Computed values

| Compound | Symmetry | System | Functional | Remark | Result |
|---|---|---|---|---|---|
| cubic Y<sub>2</sub>O<sub>3</sub> | - | interstitial iron (Fe<sub>i</sub>), at the energy minimum of the migration path | r²SCAN | the supercell may bias an open shell's anisotropy; not checked against measurements | lowest diagonal component of the elastic dipole tensor in its principal axes, for charge state +3 and a Fermi level at the valence band edge (positive if it swells the crystal) 12.6 eV; second-largest principal value of the elastic dipole tensor P<sub>ij</sub> at q = +3 with the Fermi level at the valence band edge (positive sign for expansion) 14.1 eV; largest principal elastic dipole component, q = +3, Fermi level referenced to and set at the VBM (positive sign for lattice dilation) 17.2 eV |
| diamond cubic Si | - | defect pair of indium on a lattice site and indium on a lattice site (In<sub>Si</sub>–In<sub>Si</sub>), most favourable atomic arrangement for each defect charge | HSE06 | - | lowest principal value of the force dipole tensor at defect charge q = 0 (positive when it dilates the crystal) 3.9 eV; second-largest principal component of the elastic dipole tensor for charge state 0 (positive if the defect expands the lattice) 19.2 eV; largest eigenvalue of the defect force-dipole tensor at charge 0 (positive when the defect expands the lattice) 19.2 eV |
| monoclinic ZrO2 | P21/c | Ga on Zr's site next to Nb on Zr's site, in its lowest form at each charge | r²SCAN | not checked against measurements | lowest principal value of the force dipole tensor at defect charge q = 0 (positive when it dilates the crystal) -15.3 eV; second-largest principal component of the elastic dipole tensor for charge state 0 (positive if the defect expands the lattice) -8.7 eV; largest eigenvalue of the defect force-dipole tensor at charge 0 (positive when the defect expands the lattice) -2.7 eV |
| diamond-cubic Ge | - | defect pair of bismuth on a lattice site and carbon on a lattice site (Bi<sub>Ge</sub>–C<sub>Ge</sub>), most favourable atomic arrangement for each defect charge | r²SCAN | - | lowest principal value of the force dipole tensor at defect charge q = 0 (positive when it dilates the crystal) -5.8 eV; second-largest principal component of the elastic dipole tensor for charge state 0 (positive if the defect expands the lattice) -5.8 eV; largest eigenvalue of the defect force-dipole tensor at charge 0 (positive when the defect expands the lattice) 4.1 eV |
| ordered Hf<sub>0.5</sub>Zr<sub>0.5</sub>O<sub>2</sub> | Pc | defect pair of a carbon-for-oxygen substitution and a gallium-for-hafnium substitution (C<sub>O</sub>–Ga<sub>Hf</sub>), ordered alloy, lowest-energy configuration for each charge state | DD-r2SCAN | not checked against measurements | lowest diagonal component of the elastic dipole tensor in its principal axes, for charge state +3 and a Fermi level at the valence band edge (positive if it swells the crystal) 0.0 eV; second-largest principal value of the elastic dipole tensor P<sub>ij</sub> at q = +3 with the Fermi level at the valence band edge (positive sign for expansion) 6.1 eV; largest principal elastic dipole component, q = +3, Fermi level referenced to and set at the VBM (positive sign for lattice dilation) 23.0 eV |
| beta-Ga2O3 | C2/m | Ge on Ga's site next to Zn on Ga's site, in its lowest form at each charge | DD-r2SCAN | the supercell may bias an open shell's anisotropy; not checked against measurements | lowest diagonal component of the elastic dipole tensor in its principal axes, for charge state +1 and a Fermi level at the valence band edge (positive if it swells the crystal) 2.0 eV; second-largest principal value of the elastic dipole tensor P<sub>ij</sub> at q = +1 with the Fermi level at the valence band edge (positive sign for expansion) 3.1 eV; largest principal elastic dipole component, q = +1, Fermi level referenced to and set at the VBM (positive sign for lattice dilation) 5.4 eV |
| bixbyite In2O3 | Ia-3 | W on In's site next to Zn on In's site, in its lowest form at each charge | r²SCAN | not checked against measurements | lowest diagonal component of the elastic dipole tensor in its principal axes, for charge state +2 and a Fermi level at the valence band edge (positive if it swells the crystal) -6.4 eV; second-largest principal value of the elastic dipole tensor P<sub>ij</sub> at q = +2 with the Fermi level at the valence band edge (positive sign for expansion) -4.4 eV; largest principal elastic dipole component, q = +2, Fermi level referenced to and set at the VBM (positive sign for lattice dilation) -2.0 eV |
| alpha-Al<sub>2</sub>O<sub>3</sub> | - | defect pair of a silicon-for-aluminum substitution and a zinc-for-aluminum substitution (Si<sub>Al</sub>–Zn<sub>Al</sub>), most favourable atomic arrangement for each defect charge | r²SCAN | not checked against measurements | lowest principal value of the force dipole tensor at defect charge q = 0 (positive when it dilates the crystal) 2.6 eV; second-largest principal component of the elastic dipole tensor for charge state 0 (positive if the defect expands the lattice) 3.1 eV; largest eigenvalue of the defect force-dipole tensor at charge 0 (positive when the defect expands the lattice) 3.1 eV |